Calculated properties

1. ScTe<sub>2</sub> (010) (#71): r²SCAN+rVV10 (remark: perhaps lowered by a distortion) surface energy per unit area 0.48 J/m2